DFT results

- 2H-MoS₂, Hᵢ–Ta_Mo, 2H polytype, at the measured lattice, charge 0, atom: S with 2 Mo at 2.42 Å and 1 Ta at 2.43 Å, 2.4 Å from the defect: PBEsol ΔSCF on r2SCAN geometries (remark: such values missed their lab check, which had only other elements) change in sulfur 2p binding energy from its perfect-crystal value -0.20 eV